* Ta₄CoP in P4/mcc, No. 124: PBEsol volume 15.2 Å³/atom
* trigonal Te in P3₁21, No. 152, (0001) slab, 7.9 Å slab: PBEsol work function 4.97 eV; vs experimental value: Te (P3121): work function = 4.73 eV (thermal work function)
* Pt₅PdGe₂Si in Amm2, No. 38, (010) slab, 11.4 Å slab: PBEsol density of states within about 0.2 eV of the Fermi level 0.343 states/eV per atom
* PtSSe in P3̄m1, No. 164, 2D form, 1 layer thick: optB88-vdW cleavage energy 0.47 J/m2
* IrPdSi₂ in Pmc2₁, No. 26, (010) slab, 12.1 Å slab: vdW-DF (remark: doubtful: it includes the strain energy of another functional's geometry) surface energy 1.64 J/m2
* Ba₄ZnO in Cmcm, No. 63, (001) slab, 10.7 Å slab: r2SCAN density of states within about 0.2 eV of the Fermi level 0.956 states/eV per atom
* CaSn₂S₅ in P1̄, No. 2, (010) slab, 12.8 Å slab: PBEsol surface energy 0.45 J/m2
* SnPtSe₄ in C2/m, No. 12, 2D form, 1 layer thick: rev-vdW-DF2 ionization energy 5.63 eV
* Co₂NiAl₅ in R3̄m, No. 166, copper-on-cobalt substitution, with 12.5% copper: PBEsol+DMFT largest lasting moment of a d shell in the paramagnet 0.803 μB, largest instantaneous moment of a d shell 1.578 μB
* MgAg₃ in P6₃/mmc, No. 194, (0001) slab, 9.5 Å slab: PBEsol (remark: doubtful: the k-mesh, or the interpolation on it, may be too coarse) surface energy 0.98 J/m2
* TiAl₃Cu in Cm, No. 8: GAM (remark: doubtful: it includes the strain energy of another functional's geometry) energy of mixing from TiCu4 and TiAl4 in the I4/m structure -4.595 meV/atom
* Sr2Ta2O7 in C2/m, (110) surface, 5.6 Å film: r2SCAN electron affinity 2.29 eV